Calculations on Ga2Cu2SSe3 (C2) with HSEsol yield an atomic volume of 20.6 Å³/atom.
Calculations on YPSe4 (P-1) (at p = 0.5 GPa) with rVV10 yield an atomic volume of 26.7 Å³/atom.
With DFT-PBEsol, we obtain for Ni2RuMo (Pmm2) an atomic volume of 12.3 Å³/atom.
With TM, we obtain for Sr3OS2 (P-3m1) an atomic volume of 23.6 Å³/atom.
With AM05, we obtain for chalcopyrite-type SnZnSb2 (ε_biax = +1.2% in the (001) plane) an atomic volume of 31.7 Å³/atom.
Calculations on MgScTiCSn (Pmmm) (under uniaxial strain of +0.75% in the [010] direction) with MACE-MPA-0 (machine-learned potential) yield an atomic volume of 17.0 Å³/atom.
Calculations on BaNaSF (P4/nmm) (under uniaxial strain of +2.4% in the [001] direction) with TM yield an atomic volume of 22.3 Å³/atom.
With HSE06+D3, we obtain for YOI (Pmmn) an atomic volume of 27.3 Å³/atom.
Calculations on Mg2RbCsSb2 (P4mm) with DFT-r2SCAN yield an atomic volume of 35.6 Å³/atom.
Calculations on ordered In0.4Al0.6P (I-4m2) (at p = 3 GPa) with OFR2 yield an atomic volume of 21.5 Å³/atom.
Calculations on Sc4PSb3 (Cmmm) with DFT-HSE06 yield an atomic volume of 23.5 Å³/atom.
Calculations on Zn5S3TeSe (P1) with DFT-PBEsol yield an atomic volume of 21.4 Å³/atom.
Calculations on Sn2Hf (Cmcm) (ε_biax = -2.25% in the (001) plane) with optPBE-vdW yield an atomic volume of 22.9 Å³/atom.
With rev-vdW-DF2, we obtain for In2CuSrGe (I4mm) an atomic volume of 23.2 Å³/atom.
Calculations on Ag5In (R32) with PET-MAD-S 1.6 (machine-learned potential) yield an atomic volume of 18.1 Å³/atom.
Calculations on TlBa2RbI6 (R3) with r2SCAN+D4 yield an atomic volume of 53.3 Å³/atom.